Calculated properties

Calculations on an O atom (bonded to 2 In and 1 Ga; 2.46 Å from the defect) at interstitial H (charge -1; as a hydroxyl; nearest metals Zn at 2.4 Å, Ga at 2.5 Å, Zn at 2.6 Å, Ga at 2.6 Å and In at 3.1 Å) in amorphous In-Ga-Zn-O (In:Ga:Zn = 1:4:1) with HSE06 on r2SCAN geometries (remark: such values missed their lab check; a learned potential made the glass; metals trap two of the electrons, and in HSE06 such forms are almost never as stable as charge +1; includes a lasting rearrangement of the glass) yield a quadrupole coupling C_Q of ¹⁷O of 5.35 MHz.

Calculations on an O atom (bonded to 4 In; 3.35 Å from the defect) (the higher in coupling of 2 such) at an O vacancy with one H 3.7 Å away (charge -1; as H on metal; the missing O was bonded to 3 In; the metals nearest to the vacant site are In at 1.9 Å, In at 2.0 Å, In at 2.4 Å, In at 2.7 Å and Zn at 4.0 Å) in amorphous In-Zn-O with In:Zn = 5:1 with HSE06 on r2SCAN geometries (remark: such values missed their lab check; a learned potential made the glass; the structure isn't a minimum in HSE06; it may ionize in a larger cell; metals trap two of the electrons, and in HSE06 such forms are almost never as stable as charge +1) yield a quadrupole coupling C_Q of ¹⁷O of 2.87 MHz.

With LAK on r2SCAN geometries, we obtain for an O atom (bonded to 3 In and 1 Ga; 2.71 Å from the defect) at interstitial H (charge -1; as H on metal; nearest metals Ga at 1.6 Å, In at 2.0 Å, Zn at 3.0 Å, Ga at 3.1 Å and In at 3.5 Å) in amorphous In-Ga-Zn-O (In:Ga:Zn = 2:3:1) (remark: such values missed their lab check; a learned potential made the glass; usually not the lowest form at this charge; includes a lasting rearrangement of the glass) a quadrupole coupling C_Q of ¹⁷O of -2.53 MHz.

With LAK on r2SCAN geometries, we obtain for an O atom (bonded to 5 Zn; to 4 Zn without the defect; 3.09 Å from the defect) at an O vacancy with one H 2.5 Å away (charge -1; as H on metal; the missing O was bonded to 1 Ga and 2 Zn; the metals nearest to the vacant site are Zn at 1.3 Å, Ga at 1.7 Å, Ga at 2.8 Å, Zn at 2.9 Å and Zn at 3.4 Å) in amorphous In-Ga-Zn oxide (In:Ga:Zn = 1:3:6) (remark: such values missed their lab check; a learned potential made the glass; metals trap two of the electrons, and in HSE06 such forms are almost never as stable as charge +1) a quadrupole coupling C_Q of ¹⁷O of -1.15 MHz.

With LAK on r2SCAN geometries, we obtain for an O atom (bonded to 3 Ga at 1.82 to 2.00 Å) (the 2nd highest in coupling of 3 such) in Ga$_2$O$_3$ with an amorphous structure (pristine, quenched model 8) (remark: such values missed their lab check; a learned potential made the glass) a quadrupole coupling C_Q of ¹⁷O of 4.48 MHz.

Calculations on an O atom (neighbours Zn at 1.89 Å (which has 4 O), Zn at 1.91 Å (4 O), Zn at 2.00 Å (3 O), Zn at 2.04 Å (4 O); 3.69 Å from the defect) at an O vacancy holding one H (charge -1; as H on metal; the missing O was bonded to 1 Ga and 3 Zn; nearest metals Ga at 1.8 Å, Zn at 2.1 Å, Zn at 2.2 Å, Zn at 2.8 Å and Zn at 3.2 Å) in amorphous Ga-Zn-O with Ga:Zn = 1:2 with HSE06 on r2SCAN geometries (remark: such values missed their lab check; a learned potential made the glass; metals trap two of the electrons, and in HSE06 such forms are almost never as stable as charge +1; the sign means little, as η is near 1) yield a quadrupole coupling C_Q of ¹⁷O of -2.11 MHz and a field-gradient asymmetry η of 1.

With HSE06 on r2SCAN geometries, we obtain for an O atom (bonded to 1 In and 2 Ga; 1.79 Å from the defect) at interstitial H (charge -1; as a hydroxyl; nearest metals Ga at 2.4 Å, In at 2.6 Å, Ga at 2.7 Å, Ga at 2.9 Å and Ga at 2.9 Å) in amorphous In-Ga-O with In:Ga = 1:5 (remark: such values missed their lab check; a learned potential made the glass; metals trap two of the electrons, and in HSE06 such forms are almost never as stable as charge +1) a quadrupole coupling C_Q of ¹⁷O of -3.78 MHz.

With DFT-r2SCAN, we obtain for an O atom (bonded to 4 Zn; 2.93 Å from the defect) at an O vacancy with one H 2.8 Å away (charge -1; as H on metal; the missing O was bonded to 1 Ga and 2 Zn; the metals nearest to the vacant site are Zn at 1.5 Å, Ga at 1.6 Å, Zn at 1.9 Å, Zn at 3.2 Å and Zn at 3.5 Å) in amorphous Ga-Zn-O with Ga:Zn = 1:5 (remark: such values missed their lab check; a learned potential made the glass; metals trap two of the electrons, and in HSE06 such forms are almost never as stable as charge +1) a quadrupole coupling C_Q of ¹⁷O of -0.91 MHz and a field-gradient asymmetry η of 0.53.

Calculations on an O atom (bonded to 2 In and 1 Zn at 1.91 to 2.11 Å) in amorphous In-Ga-Zn-O (In:Ga:Zn = 10:1:1) (pristine, quenched model 5) with r2SCAN with semicore states (remark: such values missed their lab check; a learned potential made the glass) yield a quadrupole coupling C_Q of ¹⁷O of 4.22 MHz.

With HSE06 on r2SCAN geometries, we obtain for an O atom (bonded to 2 Ga and 1 Zn; 3.19 Å from the defect) at interstitial H (charge -1; as H on metal; nearest metals Ga at 1.6 Å, Ga at 3.3 Å, Ga at 3.4 Å, Ga at 3.5 Å and Ga at 3.5 Å) in amorphous Ga-Zn oxide (Ga:Zn = 2:1) (remark: such values missed their lab check; a learned potential made the glass; usually not the lowest form at this charge; the sign means little, as η is near 1) a quadrupole coupling C_Q of ¹⁷O of 5.02 MHz.

Calculations on an O atom (bonded to 2 In and 2 Zn at 1.95 to 2.25 Å) in amorphous In-Ga-Zn-O (In:Ga:Zn = 2:1:3) (pristine, quenched model 4) with r2SCAN with semicore states (remark: such values missed their lab check; a learned potential made the glass) yield a quadrupole coupling C_Q of ¹⁷O of 1.57 MHz.

With DFT-r2SCAN, we obtain for an O atom (neighbours Ga at 1.84 Å (which has 4 O), In at 2.12 Å (5 O), In at 2.13 Å (6 O), In at 2.47 Å (6 O); 2.4 Å from the defect) at an O vacancy holding one H (charge +1; as H on metal; the missing O was bonded to 3 In; nearest metals In at 2.0 Å, In at 2.1 Å, In at 2.3 Å, Zn at 2.8 Å and Ga at 3.3 Å) in amorphous In-Ga-Zn-O (In:Ga:Zn = 3:1:1) (remark: such values missed their lab check; a learned potential made the glass; includes a lasting rearrangement of the glass; the sign means little, as η is near 1) a quadrupole coupling C_Q of ¹⁷O of 2.12 MHz and a field-gradient asymmetry η of 0.96.

With DFT-r2SCAN, we obtain for an O atom (bonded to 3 Ga and 1 Zn; to 2 Ga and 1 Zn without the defect; 2.48 Å from the defect) at an O vacancy (charge 0; the missing O was bonded to 2 Ga and 1 Zn; nearest metals Ga at 1.3 Å, Zn at 1.8 Å, Ga at 2.4 Å, Ga at 2.9 Å and Zn at 3.5 Å) in amorphous Ga-Zn-O with Ga:Zn = 5:1 (remark: such values missed their lab check; a learned potential made the glass) a quadrupole coupling C_Q of ¹⁷O of 3.37 MHz and a field-gradient asymmetry η of 0.87.

With LAK on r2SCAN geometries, we obtain for an O atom (bonded to 3 In; to 4 In without the defect; 2.37 Å from the defect) (the higher in coupling of 2 such) at interstitial H (charge -1; as a hydroxyl; nearest metals In at 2.4 Å, In at 2.6 Å, In at 2.8 Å, In at 2.8 Å and In at 3.5 Å) in amorphous In-Ga oxide (In:Ga = 3:1) (remark: such values missed their lab check; a learned potential made the glass; it may ionize in a larger cell; metals trap two of the electrons, and in HSE06 such forms are almost never as stable as charge +1; includes a lasting rearrangement of the glass) a quadrupole coupling C_Q of ¹⁷O of 5.19 MHz.

With LAK on r2SCAN geometries, we obtain for an O atom (bonded to 2 In, 1 Ga and 1 Zn at 2.00 to 2.23 Å) in amorphous In-Ga-Zn-O (In:Ga:Zn = 2:1:1) (pristine, quenched model 8) (remark: such values missed their lab check; a learned potential made the glass) a quadrupole coupling C_Q of ¹⁷O of -1.99 MHz.

Calculations on an O atom (bonded to 4 In; to 3 In without the defect; 2.93 Å from the defect) at an O vacancy holding one H (charge -1; as H on metal; the missing O was bonded to 2 In and 2 Zn; nearest metals In at 1.6 Å, In at 2.0 Å, Zn at 2.1 Å, Zn at 3.2 Å and Zn at 3.5 Å) in amorphous In-Ga-Zn-O (In:Ga:Zn = 5:1:3) with HSE06 on r2SCAN geometries (remark: such values missed their lab check; a learned potential made the glass; metals trap two of the electrons, and in HSE06 such forms are almost never as stable as charge +1) yield a quadrupole coupling C_Q of ¹⁷O of 1.68 MHz.

Calculations on an O atom (bonded to 1 In, 1 Ga and 2 Zn; 3.69 Å from the defect) at an O vacancy holding two H (charge 0; as two H on metals; the missing O was bonded to 2 In and 2 Zn; nearest metals In at 2.0 Å, Zn at 2.1 Å, Zn at 2.2 Å, In at 2.9 Å and Ga at 3.1 Å) in amorphous In-Ga-Zn oxide (In:Ga:Zn = 1:1:4) with DFT-r2SCAN (remark: such values missed their lab check; a learned potential made the glass) yield a quadrupole coupling C_Q of ¹⁷O of 3.03 MHz and a field-gradient asymmetry η of 0.65.

Calculations on an O atom (bonded to 2 In and 1 Ga; 2.77 Å from the defect) at an O vacancy holding one H (charge +1; as H on metal; the missing O was bonded to 3 In and 1 Ga; nearest metals In at 2.2 Å, In at 2.2 Å, In at 2.2 Å, Ga at 2.3 Å and Ga at 4.0 Å) in amorphous In-Ga oxide (In:Ga = 2:1) with HSE06 on r2SCAN geometries (remark: such values missed their lab check; a learned potential made the glass) yield a quadrupole coupling C_Q of ¹⁷O of 4.72 MHz.

With LAK on r2SCAN geometries, we obtain for an O atom (bonded to 1 In and 3 Zn; 2.82 Å from the defect) at two interstitial H from a split H2 (charge 0; as one H on metal and a hydroxyl; the metals nearest to either H are Zn at 1.7 Å, Zn at 1.7 Å, Zn at 2.3 Å, Zn at 2.4 Å and Zn at 2.6 Å) in amorphous In-Zn-O with In:Zn = 1:5 (remark: such values missed their lab check; a learned potential made the glass) a quadrupole coupling C_Q of ¹⁷O of 1.46 MHz.

Calculations on an O atom (bonded to 2 In and 1 Ga; 3.02 Å from the defect) at an O vacancy holding one H (charge -1; as H on metal; the missing O was bonded to 3 In; nearest metals In at 1.7 Å, In at 1.8 Å, In at 2.2 Å, Zn at 3.1 Å and In at 3.2 Å) in InGaZnO$_4$ with an amorphous structure with HSE06 on r2SCAN geometries (remark: such values missed their lab check; a learned potential made the glass; it may ionize in a larger cell; metals trap two of the electrons, and in HSE06 such forms are almost never as stable as charge +1) yield a quadrupole coupling C_Q of ¹⁷O of 4.73 MHz.

Calculations on an O atom (bonded to 1 In, 1 Ga and 2 Zn at 1.82 to 2.29 Å) in amorphous In-Ga-Zn-O (In:Ga:Zn = 5:1:6) (pristine, quenched model 5) with LAK on r2SCAN geometries (remark: such values missed their lab check; a learned potential made the glass) yield a quadrupole coupling C_Q of ¹⁷O of -2.76 MHz.

With HSE06 on r2SCAN geometries, we obtain for an O atom (bonded to 3 In; 2.92 Å from the defect) at interstitial H (charge -1; as a hydroxyl; nearest metals Zn at 2.4 Å, In at 2.5 Å, Zn at 2.6 Å, In at 2.8 Å and In at 3.1 Å) in amorphous In-Zn-O with In:Zn = 2:1 (remark: such values missed their lab check; a learned potential made the glass; metals trap two of the electrons, and in HSE06 such forms are almost never as stable as charge +1; includes a lasting rearrangement of the glass; the sign means little, as η is near 1) a quadrupole coupling C_Q of ¹⁷O of 3.92 MHz.

Calculations on an O atom (bonded to 1 In and 3 Zn at 1.95 to 2.25 Å) in amorphous In-Zn-O with In:Zn = 1:3 (pristine, quenched model 7) with LAK on r2SCAN geometries (remark: such values missed their lab check; a learned potential made the glass) yield a quadrupole coupling C_Q of ¹⁷O of -2.55 MHz.

With LAK on r2SCAN geometries, we obtain for an O atom (bonded to 4 Zn at 1.92 to 2.07 Å) in amorphous In-Zn-O with In:Zn = 1:2 (pristine, quenched model 5) (remark: such values missed their lab check; a learned potential made the glass) a quadrupole coupling C_Q of ¹⁷O of -1.35 MHz.